Calculated properties

Cd substituting for Ga in GaS2 (P-1) (1 in 12) was studied in HISS, where its calculated widest DOS gap near the Fermi level E_F equals 1.465 eV, its calculated energy separation between the highest filled and lowest empty states equals 1.050 eV, its net magnetic moment of the simulation cell (spin only) equals 1 μB and its highest spin moment of any atom equals 0.269 μB.